Calculated properties

| compound | case | functional | remark | result |
|---|---|---|---|---|
| gaseous RhCp(CO)(py) | name: carbonyl(cyclopentadienyl)(pyridine)rhodium | ωB97X-D3(BJ) | - | energy of zero-point vibrations 5.030 eV |
| anti-aligned bilayer PtS2 under interlayer sliding (initial stacking AbC AcB, final stacking AbC BaC) | -2% in-plane biaxial strain, sites labeled bottom to top, uppercase for anions and lowercase for cations | rev-vdW-DF2 | not checked against measurements | unit-cell parameter frozen at the single-layer value for the imposed strain 3.476 Å; change in the electrostatic potential offset (upper vacuum plateau minus lower) -200.4 mV; out-of-plane 2D switchable polarisation (magnitude of ΔPz/2) 0.887 pC/m; 2D elastic coefficient C11 for an individual layer 89.7 N/m; 2D elastic coefficient C12 for an individual layer 29.0 N/m |